{"formula": "K₂SiS₃", "sg": "No. 12", "xc": "SG4", "remark": "without LO-TO splitting", "highest zone-center phonon [cm-1]": 580}